{"formula": "Sr-Mg compound SrMg4", "sg": "I4/m, No. 87", "xc": "DFT-r2SCAN", "distance between nearest magnesium atoms [Å]": 2.88, "first-neighbor distance r(Sr–Mg) [Å]": 3.47}